First-principles data

According to r2SCAN+rVV10, a substitutional N dopant in tellurium-I has a dNN(N–Te) at q = -1 of 2.00 Å and an off-center distance of the N dopant, charge state -1 of 0.65 Å.